Compound & Space group & Case & Method & Result \\
\hline
monoclinic Bi3In5S12 & C2/m & - & DFT-r2SCAN & computed E_g^dir (with SOC) 1.61 eV \\
θ-TaN & P-6m2 & (0001) surface, ending in half a plane of N over Ta & DFT-r2SCAN & tensile surface stress τ averaged over in-plane directions -0.7 N/m \\
tetragonal Cd2SnSiP4 & I-4 & vacancy on the Cd sublattice, Wyckoff 2c, x = 0, y = 0.5, z = 0.25 & r2SCAN with HSE06 band edges & E(-1/-2) - E_VBM 0.69 eV; E_CBM - E(-1/-2) 1.26 eV \\
4H-silicon carbide & - & Ru interstitial & DD-RSH-CAM & E(+2/+1) - E_VBM 2.24 eV; E_CBM - E(+2/+1) 1.12 eV; E(-1/-2) - E_VBM 2.66 eV; E_CBM - E(-1/-2) 0.69 eV \\